crystal  space group  system  theory  remark  result
atomic O adsorbed on Ru(0001) precovered with 1.9 (EtCp) per nm²  -  1.59 nm² cell  rev-vdW-DF2  -  net Bader charge on the adsorbate -0.90 e; work function change on adsorption -0.07 eV; highest harmonic wavenumber of the adsorbate 455 cm-1
clean Si(001)-2×1, strained by −3.0% in its plane  -  reaction SiH3CH3(g) → SiH2CH3* + H* (dissociative adsorption) at the two atoms of one dimer (bare Si and bare Si), 2.22 nm² cell  r2SCAN+rVV10  -  length of the new Si-Si bond in the product 2.34 Å; length of the new H-Si bond in the product 1.49 Å
bare Cu(111)  -  ordered monolayer of the alcohol C4H10O (R-OH → RO* + ½ H2, R = butyl), 3.64 molecules per nm², 1 per cell  optB88-vdW on rev-vdW-DF2 geometries  not checked against measurements; noisy by about 0.05 eV  work function of the uncoated surface 5.08 eV
Au2ScAl  Fm-3m  r2SCAN structure  r2SCAN + spin-orbit coupling  -  ballistic conductance per area (across the (001) plane) 0.657 ×10¹⁵ S/m²; ballistic conductance per area (across the (110) plane) 0.689 ×10¹⁵ S/m²; ballistic conductance per area (across the (111) plane) 0.733 ×10¹⁵ S/m²
polar Pca2₁ phase of HfO₂ with 6.25 cat.% Ce  -  (001) epitaxial film, biaxial strain of -3%, alloy modelled by one Hf₃₀Ce₂O₆₄ SQS, spatially uniform switching where the spacer layers turn polar and the polar layers turn into spacers  r2SCAN+rVV10  not checked against measurements  switching barrier 75.5 meV per formula unit; energy of the reversed state relative to the start, with the dopants left in place 0.0 meV per formula unit; spontaneous polarization (half the charge switched along c) 60.4 μC/cm²
bare (100) face of TiN  -  reaction MeSH → CH3S* + H* (by C-H scission, with the H going to the surface's N; MeSH = methanethiol), in-plane cell area 1.16 nm²  RPBE//r2SCAN+rVV10  not checked against measurements  reaction energy (from the separated reactants to the adsorbed products) 1.19 eV
vacancy of As beside a vacancy of As in free-standing monolayer arsenene (buckled honeycomb)  -  -  hybrid DFT (HSE06)  a lower state was found; such values missed their lab check  transition level above valence band (0/-1) 1.98 eV; transition level below conduction band (0/-1) 0.29 eV; transition level relative to the vacuum level (0/-1) -3.87 eV
wet-etch reaction in which liquid water breaks the Si-Si bond of silicon modeled as a Si(OH)₃-SiH₃ cluster  -  associative route in pure H₂O, 6 explicit waters in addition to the reactants  PBE0-D3(BJ)/SMD//B3LYP-D4  this method missed its lab check; in ωB97M-V/SMD it lies below a neighboring minimum, so is no barrier from that side  Gibbs energy of the first transition state relative to the separated reactants (Si-O forms and H transfer, 25 °C) 67.6 kJ/mol
P substituting for Al at the Σ3 (111)[1-10] symmetric tilt grain boundary in CsCl-type RuAl  -  one solute atom per 0.62 nm²  DFT (PBEsol)  not checked against measurements  segregation energy from a substitutional site in bulk RuAl (negative if bound) (most stable site) -0.08 eV
non-crystalline HfO₂ with 6.7 surface OH groups per square nanometer  -  reaction [C5H7O2]* + Ru(EtCp)2 → EtCp* + [C5H7O2]Ru(EtCp)* (Ru(EtCp)2 = bis(ethylcyclopentadienyl)ruthenium) at a full inhibitor layer of acetylacetone (enol) (bound by Hacac + OH* → C5H7O2* + H2O; 3.3 per nm²), in-plane cell area 1.19 nm²  optB88-vdW//r2SCAN+rVV10  not checked against measurements; crowded by its periodic images; from a constrained structure, not a true saddle; one patch of a glass that a learned potential made  activation barrier (from the adsorbed state) 4.46 eV
SiO₂(101) (α-cristobalite, 4.9 single silanols/nm²)  -  reaction O-H* + AlHMe2 → O-AlMe2* + H2 (first ligand exchange), A_cell = 1.63 nm²  HSE06-D3(BJ)//r2SCAN+rVV10 with a ωB97M-V cluster correction  r2SCAN+rVV10 missed its lab check on barriers  activation barrier (from the adsorbed state) 0.75 eV; transition-state energy (relative to the separated reactants) -0.59 eV; reverse barrier (from the adsorbed products) 1.61 eV
one Pd atom on free-standing monolayer 1T-TiS2 with one S vacancy in the upper face  -  -  HSE06+rVV10 on r2SCAN+rVV10 geometries  the same calculation in r2SCAN+rVV10 missed its lab check  binding energy (at its deepest site, against the free atom, positive if bound) 2.95 eV; energy relative to the free atom (at the transition state for passing through) -2.03 eV; energy relative to an adatom on the pristine sheet (at its deepest site) 0.18 eV; energy relative to an adatom on the pristine sheet (at the transition state for passing through) 1.10 eV
gas-phase reaction SbF3 + H2O → SbF2(OH) + HF  -  -  transition-state theory on ωB97M(2)//PBE0-D3(BJ)  not checked against measurements; the barrier from the reactants' complex may be much higher  log10 of the rate per molecule in s⁻¹ under 100 Pa of the co-reactant (200 °C) -1.0; log10 of the rate per molecule in s⁻¹ under 100 Pa of the co-reactant (300 °C) -0.4; log10 of the rate per molecule in s⁻¹ under 100 Pa of the co-reactant (400 °C) 0.1
adsorbed layer of NO on Si-terminated TaSi₂(10-12)  -  slab cell with a surface area of 1.53 nm²  rev-vdW-DF2  the surface itself rearranges  work function (7.9 per nm²) 6.02 eV; mean Bader charge per adsorbate (7.9 per nm²) -1.86 e
Ge–O bond cleavage in Ge(GeH₃)₃–OH (germanium cluster model) by HCl in aqueous solution  -  3 extra explicit H2O, [preassociated etchant] = 1 M, direct route, no adduct  LC-ωPBE-D3(BJ)/SMD//B3LYP-D4  this method missed its lab check  Gibbs energy barrier at 25 °C (largest rise from the reactants or any minimum reached first, even off the path) 29.4 kJ/mol; log10 of the Eyring rate per bond in s⁻¹ (25 °C, 1 mol/L of preassociated etchant) 7.6
H/Si₀.₅Ge₀.₅(100)-(2×1) with two H per dimer, one on each atom  -  surface Ge atom (bonded to H and 2 Ge, and to Ge of the adsorbate; level with the adsorbate-free surface's top heavy atom) beside reacted GeCl4 (split into Cl3Ge (on Ge) and Cl (on Si)), surface coverage 0.82 nm⁻²  PBEsol ΔSCF on r2SCAN+rVV10 geometries  its lab check passed, but had no case like this; one random arrangement of the alloy; a 3p hole stands in for the 3d one; other products may be lower  core-level Ge 3d5/2 binding energy (from the vacuum level of the adsorbate-free surface, calibrated to one measured line) 34.07 eV; core-level Ge 3d5/2 binding-energy shift (relative to the substrate's own line) 0.38 eV
dissociation of adsorbed SiH₃I into adsorbed SiH₃ and an adsorbed I atom on Si-terminated MnP-type RhSi(011) (axes b < a < c)  -  -  RPBE//rev-vdW-DF2  not checked against measurements; a pose with a barely broken bond is lower  reaction energy (each species adsorbed separately) -0.79 eV
reduced-density amorphous InGaZnO₄ (ρ = 5.53 g cm⁻³)  -  Zn atom (bonded to 4 O; 2.96 Å from the defect) at interstitial H (charge +1; as a hydroxyl; nearest metals In at 2.6 Å, In at 2.7 Å, Zn at 2.8 Å, Zn at 3.0 Å and In at 3.1 Å)  LAK on r2SCAN geometries  such values missed their lab check; a learned potential made the glass  quadrupole coupling C_Q of ⁶⁷Zn -24.3 MHz
the gas-phase dissociative ionization e⁻ + PtH2 → PtH⁺ + H + 2 e⁻  -  -  CCSD(T)//ωB97X-D3(BJ)  not checked against measurements  thermochemical threshold energy at 0 K 12.52 eV
a-Ga-Zn-O (cation ratio Ga:Zn = 2:1)  -  Ga atom (neighbours O at 1.83, 1.85 and 1.89 Å; H at 2.00 Å; nearest metal Ga at 3.06 Å; 1.64 Å from the defect) at an O vacancy holding one H (charge 0; as H on metal; the missing O was bonded to 3 Ga; nearest metals Ga at 1.6 Å, Ga at 2.1 Å, Ga at 2.1 Å, Zn at 3.4 Å and Ga at 3.5 Å)  DFT (r2SCAN)  not checked against measurements; a learned potential made the glass; this method's Ga and In couplings were 30 to 70% too small in two measured radicals; the isotropic part lacks core polarization; this form is never the stable one in HSE06  isotropic ⁶⁹Ga hyperfine coupling 1082 MHz; principal ⁶⁹Ga hyperfine value (smallest in size) 1040 MHz; principal ⁶⁹Ga hyperfine value (middle in size) 1042 MHz; principal ⁶⁹Ga hyperfine value (largest in size) 1165 MHz
CHC(CF₃)O adsorbed on the Ir (111) facet  -  -  r2SCAN+rVV10//rev-vdW-DF2  the same calculation in rev-vdW-DF2 missed its lab check  formation energy (against CH4(g), H2O(g), HF(g) and H2(g)) 4.74 eV
wurtzite Al0.83Sc0.17N with Ga on 8.33% of the cation sites  -  stress-free, one quasi-random Al36Sc8Ga4N48 cell, uniform polarization reversal through the layered hexagonal structure  HSE06 on r2SCAN+rVV10 geometries  not checked against measurements  switching barrier 172.3 meV per formula unit
gas-phase dissociation 1-C4F8⁻ → C2F5 + C2F3⁻  -  parent molecule: octafluoro-1-butene  ωB97M-V//ωB97X-D3(BJ)  not checked against measurements  dissociation energy at 0 K 2.60 eV
gas-phase reaction Ga(thd)3 → Ga(thd)2 + thd  -  thd: 2,2,6,6-tetramethyl-3,5-heptanedionato  ωB97M(2)//PBE0-D3(BJ)  not checked against measurements  bond dissociation enthalpy at 298 K 445.4 kJ/mol